{"formula": "orthorhombic Ti₃Ru", "sg": "#71", "xc": "HSE06", "electronic density of states near the Fermi level (within about 0.2 eV) [states/eV per atom]": 0.741, "avg. Fermi velocity vF [10⁵ m/s]": 3.173}
{"formula": "L12 PtPd₃", "xc": "HSE06", "electronic density of states near the Fermi level (within about 0.2 eV) [states/eV per atom]": 1.300, "avg. Fermi velocity vF [10⁵ m/s]": 3.269}
{"formula": "rhombohedral Co₂PdSn₄", "sg": "#166", "case": "biaxial ε∥ = +2.25%, (0001) plane", "xc": "MGGAC", "electronic density of states near the Fermi level (within about 0.2 eV) [states/eV per atom]": 0.623}
{"formula": "tetragonal TiTa₇", "sg": "#123", "xc": "LDA (VWN)", "electronic density of states near the Fermi level (within about 0.2 eV) [states/eV per atom]": 1.577}